Computed values

formula  space group  case  functional  remark  Q at fixed vacancy concentration [eV]
tantalum mononitride  #187  Os diffusing by the vacancy mechanism, substitutional on the Ta site, paired with V_Ta  PBEsol on r2SCAN geometries  the same calculation in r2SCAN missed its lab check  2.67
titanium monosilicide  #62  Ta diffusing by the vacancy mechanism, substituting for Ti, with an Ti vacancy partner, cell setting b < c < a  optB86b-vdW on r2SCAN geometries  the same calculation in r2SCAN missed its lab check  3.76